- the aqueous cleavage of the Si-O bond of Si(CH3)3-OSiH3 (a cluster model of a low-k organosilicate) by H2F3⁻, 3 further explicit waters, etchant at 1 mol/L, direct path with no adduct: LC-ωPBE-D3(BJ)/SMD//B3LYP-D4 (remark: this method missed its lab check) Gibbs energy of the reactant complex relative to the separated reactants (25 °C) 31.4 kJ/mol, Gibbs energy of the transition state relative to the separated reactants (Si-F forms, Si-O breaks and 2 H transfers, 25 °C) 85.5 kJ/mol, Gibbs energy of the product complex relative to the separated reactants (25 °C) 29.9 kJ/mol
- the aqueous cleavage of the Si-H bond of Si-H on the dimer of a nine-atom cage cut from Si(100) and capped with H (a cluster model of silicon) by water, 3 further explicit waters, in pure water, associative path: r²SCAN-D4/SMD//B3LYP-D4 (remark: this method missed its lab check) Gibbs energy of the reactant complex relative to the separated reactants (25 °C) 21.0 kJ/mol, Gibbs energy of the intermediate relative to the separated reactants (adduct, 25 °C) 104.2 kJ/mol, Gibbs energy of the second transition state relative to the separated reactants (Si-H breaks and 2 H transfers, 25 °C) 114.9 kJ/mol, Gibbs energy of the product complex relative to the separated reactants (25 °C) -25.1 kJ/mol
- H3PO4 attack on a ZrF3-OZr(OH)3 cluster representing ZrO2 with Zr–O bond rupture in aqueous medium, microsolvated by 3 extra waters, 1 mol/L etchant, metal binds the entering ligand first: ωB97M-V/C-PCM//B3LYP-D4 (remark: this method missed its lab check; includes the metal's uptake of water; the metal may hold too few waters; forms with a further bridge, which can be much lower, were left out) Gibbs energy of the reactant complex relative to the separated reactants (25 °C) -118.5 kJ/mol, Gibbs energy of the first transition state relative to the separated reactants (Zr-O forms, 25 °C) -105.5 kJ/mol, Gibbs energy of the first intermediate relative to the separated reactants (with the bond whole and a new group other than water on the metal, 25 °C) -177.0 kJ/mol, Gibbs energy of the second transition state relative to the separated reactants (2 H transfers, 25 °C) -102.0 kJ/mol, Gibbs energy of the second intermediate relative to the separated reactants (with the bond whole and a new group other than water on the metal, 25 °C) -156.5 kJ/mol, Gibbs energy of the third transition state relative to the separated reactants (Zr-O forms, 25 °C) -117.2 kJ/mol
- breaking of the Si–N bond by two molecules of aqueous HF in a Si(NH2)2F-NHSiH3 cluster representing silicon nitride, associative route in 1 M pre-associated etchant with 3 extra explicit solvent waters: LC-ωPBE-D3(BJ)/SMD//B3LYP-D4 (remark: this method missed its lab check) Gibbs energy of the reactant complex relative to the separated reactants (25 °C) 1.0 kJ/mol, Gibbs energy of the first transition state relative to the separated reactants (Si-F forms and H transfer, 25 °C) 13.1 kJ/mol, Gibbs energy of the first intermediate relative to the separated reactants (adduct, 25 °C) -40.7 kJ/mol, Gibbs energy of the second transition state relative to the separated reactants (H transfer, 25 °C) -35.6 kJ/mol, Gibbs energy of the second intermediate relative to the separated reactants (adduct, 25 °C) -58.5 kJ/mol, Gibbs energy of the third intermediate relative to the separated reactants (adduct, 25 °C) -114.4 kJ/mol